AsIn4P3(11-20) surface [R3m], slab thickness = 8.4 Å / HSE12 / computed band gap 2.05 eV
Ti2TaMo6 [C2/m] / SG4 / density of states within about 0.4 eV of the Fermi level 0.861 states/eV per atom
GeSi11 [P31m], neutral Ge_Si (site 2 of 5), supercell of 36 atoms / GFN1-xTB (tight binding) / computed widest gap near the Fermi level 0.386 eV / computed gap between filled and empty levels 0.386 eV
La4Pd2Sn5 [C2/m] / GGA-PBEsol / volume 26.5 Å³/atom
MoV3(110) surface [Cmcm], slab thickness = 9.8 Å / HSE (remark: doubtful: it includes the strain energy of another functional's geometry) / surface energy 2.99 J/m2
lacroixite (AlFNaO4P), neutral O_i, 48-atom host supercell, chemical potentials taken from the elemental phases / rev-vdW-DF2 (remark: doubtful: it includes the strain energy of another functional's geometry) / defect formation energy 2.27 eV
As3Ga4In2Sb3 [P31m], Pb_In, 1 in every 6 substituted / GGA-PBEsol (remark: doubtful) / substitution energy 0.99 eV
MnSe4Y2 [I41/amd], In_Mn, 1 in every 4 substituted / HISS (remark: doubtful: the moment doesn't fit the electron count, so bands are partly filled on this k-mesh) / computed widest gap near the Fermi level 1.278 eV / computed gap between filled and empty levels 0.000 eV / net spin moment of the cell 14.5 μB / largest spin moment on one atom 4.632 μB
IrTi, film with its surfaces parallel to the (010) planes, ~8 Å thick ({110} of the parent tetragonal lattice) / LDA / density of states within about 0.2 eV of the Fermi level 1.037 states/eV per atom
CMoNTa [P-3m1] / WC / density of states within about 0.4 eV of the Fermi level 0.300 states/eV per atom
Cd2Hg3S3Se2 [Imm2] / HSE / computed band gap 0.72 eV
rock-salt ScSe [Fm-3m], I substituting for Se, 1 in 16 / BEEF-vdW / substitution energy 2.25 eV
F4Fe3MnSe4 [P3m1] / HSE / net moment 1.42 μB/atom
SrPd2Ga [P63/mmc] / GGA-PBEsol / energy of formation -0.69 eV/atom
Cd2Ge2PBi3 [C2] / AM05 / density of states within about 0.4 eV of the Fermi level 0.141 states/eV per atom
GeS2Se2Sn [Cm] / HSE06+D3 / lattice constant a 13.80 Å / lattice constant b 3.613 Å / lattice constant c 6.266 Å / density 4.915 g/cm³ / mean distance to the nearest neighbour 2.493 Å / β of the conventional cell 116.6 °
InMg7 [C2/m], neutral v_In, supercell size: 32 atoms, chemical potential limit: In-rich / r2SCAN+SOC (remark: doubtful: it includes the strain energy of another functional's geometry) / defect formation energy 1.52 eV
GePd2 [P31m], Li_Pd (11-fold site), 1 in every 18 substituted / r²SCAN / lattice constant a 6.704 Å / lattice constant c 3.469 Å / mean distance from the doped site to its 11 nearest neighbours 2.826 Å / change in volume per atom 0.059 %
In2S2SeSi [P-1] / r2SCAN+rVV10 / energy of formation -0.57 eV/atom
Al2Cu4Zn3 [P-3m1] / HSE / computed band gap 0.00 eV
AlLuPd [P-62m] / MACE-MPA-0 (machine-learned potential) (remark: doubtful: it relaxed to a cell whose proportions differ from the given one's by over 8%) / energy of formation -0.90 eV/atom
orthorhombic Cu2GeSe3, Au_Ge, 1 in every 5 substituted / r²SCAN / lattice constant a 3.948 Å / lattice constant b 11.73 Å / lattice constant c 5.590 Å / mean distance from the doped site to its 4 nearest neighbours 2.549 Å / change in volume per atom -0.009 %
HfMn4P2 [P42/mnm] / GGA-PBEsol / lattice constant a 6.766 Å / lattice constant c 3.608 Å / density 9.252 g/cm³ / mean distance to the nearest neighbour 2.283 Å / shortest distance between two atoms 2.210 Å
Cd5S4Se2Zn [P3m1], neutral Zn_Se (site 1 of 2), supercell of 36 atoms / GGA-PBEsol / computed widest gap near the Fermi level 0.464 eV / computed gap between filled and empty levels 0.464 eV